Computed values

LAK on r2SCAN geometries run on a-InGaO (In:Ga = 1:5), Ga atom (bonded to 4 O; 3.95 Å from the defect) at an O vacancy (charge +2; the missing O was bonded to 2 In and 2 Ga; nearest metals Ga at 1.7 Å, Ga at 2.2 Å, In at 2.5 Å, In at 2.9 Å and Ga at 3.1 Å) (remark: such values missed their lab check; a learned potential made the glass; includes a lasting rearrangement of the glass) finished: quadrupole coupling C_Q of ⁷¹Ga = 25.1 MHz